First-principles data

| Crystal | Space group | System | Method | Result |
|---|---|---|---|---|
| In2Li2NbRh2Ta | R3m, no. 160 | - | DFT (r2SCAN) | net spin moment 0.00 Bohr magnetons per atom |
| LiOSc3 | Pm-3m, no. 221 | - | DFT (r2SCAN) | heat of formation -1.15 eV per atom |
| Ga6Rh | C2/c, no. 15 | - | DFT (r2SCAN) | bulk modulus K 91 GPa |
| Hf2Zr2Os2PdPtSb4 | Pmm2 | gap: G0W0, wavelength: 365, period: 100, width: 30, height: 150 | r²SCAN with the gap of G0W0@r²SCAN, with independent particles | film refractive index at 365 nm 4.02; extinction coefficient k of the film at 365 nm 2.80 |
| ScSe3Si | R-3, no. 148 | - | DFT (r2SCAN) | ρ 4.04 g/cc; energy relative to the most stable decomposition products 4 meV per atom; E_coh 4.47 eV per atom |
| AlLiRuSi | F-43m, no. 216 | - | a learned potential, on a structure that the potential relaxed and DFT didn't | volume of the MLFF-optimized structure without DFT optimization 12.66 Å3/atom; MLIP formation energy (MLIP-relaxed structure, no DFT relaxation) -0.409 eV per atom; energy relative to competing phases from a machine-learning potential, on a geometry optimized with the potential but not with DFT 148 meV per atom |
| Ag2La2O10Ti3 | I4/mmm, no. 139 | - | DFT (r2SCAN) | computed E_gap 2.17 eV |
| O4Rh2Zn spinel | - | temperature: 300 | Boltzmann equation in r²SCAN | lattice thermal conductivity (κ_xx + κ_yy + κ_zz)/3 at 300 K (r2SCAN, BTE) 52.51 W/(m K); minimum principal component of κ_ph(300 K) from the BTE at the r²SCAN level 52.51 W/(m K); ratio of κ_L in the most conductive direction to that in the least conductive at 300 K (Boltzmann transport, r²SCAN) 1.00; mean relative phonon linewidth at 300 K (BTE, r2SCAN) 0.30 %; coherence fraction κ_C/(κ_P + κ_C) at 300 K from r2SCAN BTE calculations 1.00 % |
| La2NiN2 | I4/mmm | - | r²SCAN, at 300 K with vibrations | mean atomic volume at T = 300 K (r²SCAN, lattice vibrations included) 17.19 Å3/atom |
| Pd4CuH2 | I4/m | - | DFT (r2SCAN) | ρ 10.31 g/cc; energy relative to the most stable decomposition products 39 meV per atom; E_coh 3.63 eV per atom; DOS at E_F 0.21 per eV per atom |
| KNa4(CN2)2(N3) | C2/m | - | hybrid DFT (HSE06) | computed E_gap 4.28 eV |
| Ag6Ca | I4/mmm, no. 139 | - | DFT (PBEsol) | electrical resistivity at 300 K 5.8 micro-ohm cm |
| GeIr2Pd4 | P4/mmm, no. 123 | - | DFT (r2SCAN) | heat of formation -0.02 eV per atom |
| CaIr4Sb10Sn2 | P1, no. 1 | - | r²SCAN+rVV10 | bulk modulus K 109 GPa |
| perovskite AlNTi3 | - | - | DFT (r2SCAN) | ρ 4.41 g/cc; E_coh 5.52 eV per atom; DOS at E_F 0.776 per eV per atom |
| Cd3ClI5 | P31m, no. 157 | - | hybrid DFT (HSE06) | smallest HSE06 direct gap between the first and second conduction bands near the band edge (up to 5 eV) 0.20 eV; HSE06 limited electron DOS mass 0.34 m0 |
| Sr2ScSbO6 | P21/c | - | DFT (r2SCAN) | vertical energy gap from the conduction band edge to the next band up 0.36 eV; minimum splitting between the top two valence bands near the VBM 0.00 eV; smallest principal effective mass of holes 2.28 m0; effective hole mass m_h* along the direction of largest mass 3.09 m0; depth of the highest opposite-spin valence state below the valence band maximum 0.00 eV; VB1–VB2 splitting at the VBM 0.00 eV |
| B10Mg7Si2 | P-6m2, no. 187 | - | DFT (r2SCAN) | spectral bandwidth of optical hyperbolicity 0.19 eV; chroma 13; CIE 1976 lightness (L*) 79; redness (a*) 10; b* 9; minimum plasma energy over polarizations 1.62 eV |
| AsGa2LiSe2 | I-4m2, no. 119 | - | a fit to the RPA's screening (on r²SCAN's bands) | range-separation parameter μ 1.18 Å⁻¹ |
| AsCo2 | Amm2, no. 38 | - | DFT (r2SCAN) | bulk modulus K 171 GPa |
| As8HgMg11 | I4_1, no. 80 | - | r²SCAN+rVV10 | heat of formation -0.68 eV per atom |
| HgAl2SiP4 | I-42m | - | hybrid DFT (HSE06) | computed E_gap 2.40 eV |
| MnV5O12 | C2 | - | r²SCANh | heat of formation -2.57 eV per atom |
| (012) Al4BaSe7 surface | Pc, no. 7 | - | DFT (r2SCAN) | surface energy γ 0.43 J/m^2 |
| Au5CdSi | P4/mmm, no. 123 | - | r²SCAN, from the Fermi surface | average unscreened plasma frequency 7.23 eV |
| TlSbS2 | P-1 | - | DFT (r2SCAN) | elastic shear modulus 7 GPa; Young's modulus 18 GPa |
| (11-2) CoFe2Ni surface | P2/m, no. 10 | - | DFT (r2SCAN) | surface energy γ 2.30 J/m^2 |
| wurtzite BeTe | - | temperature: 900, bands: hse06, carriers: electrons, doping: 19 | phonons at Γ and the response to a field (r²SCAN) | static permittivity entered in the AMSET transport calculation 8.0; ħω_po 61 meV |
| Ba4HgSi | P2_1/m, no. 11 | - | DFT (r2SCAN) | average volume per atom 40.8 Å3/atom |
| B12Na | Fm-3m, no. 225 | - | DFT (r2SCAN) | computed E_gap 0.00 eV |
| Ca2NO3P | Pnma, no. 62 | - | DFT (r2SCAN) | elastic shear modulus 49 GPa; Young's modulus 127 GPa |
| CN2Na7 | C2/m, no. 12 | - | DFT (r2SCAN) | heat of formation -0.27 eV per atom |